Calculated properties

Co4Fe3S8 [P222] was studied in r2SCAN meta-GGA, where its volumetric mass density equals 3.84 g cm⁻³, its energy relative to the most stable decomposition products equals 60 meV per atom and its cohesive energy of the solid equals 4.25 eV/atom. Within r2SCAN meta-GGA, the Ni-Hg compound NiHg2 [P4/mmm] is found to have a volumetric mass density of 13.13 g cm⁻³, an energy relative to the most stable decomposition products of 78 meV per atom, a cohesive energy of the solid of 1.79 eV/atom and a density of states at the Fermi level of 0.59 per eV per atom. CrMnP8 [P1] was studied in r²SCAN+rVV10, where its volumetric mass density equals 3.98 g cm⁻³, its cohesive energy of the solid equals 3.90 eV/atom and its density of states at the Fermi level equals 0.154 per eV per atom. Within r2SCAN meta-GGA, Ba3La2Al2O11 [I4/mmm] is found to have a volumetric mass density of 6.12 g cm⁻³ and a cohesive energy of the solid of 5.89 eV/atom. Within r²SCAN+D4, H3OCl3 [C2/m] is found to have a volumetric mass density of 1.59 g cm⁻³ and an energy relative to the most stable decomposition products of 26 meV per atom. Within r2SCAN meta-GGA, BaRuSi (barium ruthenium silicide) [P4/nmm] is found to have a volumetric mass density of 4.98 g cm⁻³, an energy relative to the most stable decomposition products of -30 meV per atom, a cohesive energy of the solid of 4.96 eV/atom and a density of states at the Fermi level of 0.56 per eV per atom. KNi2P [Pmmn] was studied in DFT (PBE), where its volumetric mass density equals 3.99 g cm⁻³, its energy relative to the most stable decomposition products equals 16 meV per atom, its cohesive energy of the solid equals 3.84 eV/atom and its density of states at the Fermi level equals 0.31 per eV per atom. Within r2SCAN meta-GGA, ReMnSi (rhenium manganese silicide) [Pnma] is found to have a volumetric mass density of 10.79 g cm⁻³, a cohesive energy of the solid of 5.41 eV/atom and a density of states at the Fermi level of 0.127 per eV per atom. Within DFT (PBE), Cs2BaEuCl6 [Cmc21] is found to have a volumetric mass density of 3.11 g cm⁻³, an energy relative to the most stable decomposition products of 40 meV per atom and a cohesive energy of the solid of 3.68 eV/atom. Ni2ZrS4 (nickel zirconium sulfide) [Cmmm] was studied in r2SCAN meta-GGA, where its volumetric mass density equals 4.56 g cm⁻³ and its cohesive energy of the solid equals 4.76 eV/atom. SnBiAsTe [F-43m] was studied in r²SCAN+rVV10, where its volumetric mass density equals 7.65 g cm⁻³, its energy relative to the most stable decomposition products equals 30 meV per atom, its cohesive energy of the solid equals 3.03 eV/atom and its density of states at the Fermi level equals 0.03 per eV per atom. the Ti-Cr-Ga compound Ti4CrGa3 [I4/mcm] was studied in r2SCAN meta-GGA, where its volumetric mass density equals 5.94 g cm⁻³ and its cohesive energy of the solid equals 4.28 eV/atom. Rb2CuVSe4 (rubidium copper vanadium selenide) [Fddd] was studied in r²SCAN+rVV10, where its volumetric mass density equals 4.35 g cm⁻³, its energy relative to the most stable decomposition products equals -18 meV per atom and its cohesive energy of the solid equals 3.76 eV/atom. Within r2SCAN meta-GGA, MgBF4Br [P42/mmc] is found to have a volumetric mass density of 2.69 g cm⁻³ and a cohesive energy of the solid of 4.75 eV/atom. Within r²SCAN+rVV10, CsNa2Au3S3 [Pmma] is found to have a volumetric mass density of 6.15 g cm⁻³ and a cohesive energy of the solid of 3.41 eV/atom. Within r2SCAN meta-GGA, aragonite-type EuCO3 is found to have a volumetric mass density of 5.49 g cm⁻³, an energy relative to the most stable decomposition products of -48 meV per atom and a cohesive energy of the solid of 6.06 eV/atom.